DFT results

## Mg at the Σ5 (210)[001] symmetric tilt grain boundary in bcc W, one solute atom per 0.90 nm²
GGA-PBEsol results
remark: only its sign in r2SCAN was checked against measurements
free-surface minus interface segregation energy per solute atom (Rice-Wang, negative = embrittling), with the most stable site on either fracture surface: -2.21 eV

## V at the Σ11 symmetric tilt grain boundary of bcc Mo with boundary plane (332) and tilt axis [1-10], 1 solute atom per 0.93 nm²
RPBE results
remark: only its sign in r2SCAN was checked against measurements
free-surface minus interface segregation energy per solute atom (Rice-Wang, negative = embrittling), with the most stable site on either fracture surface: -0.17 eV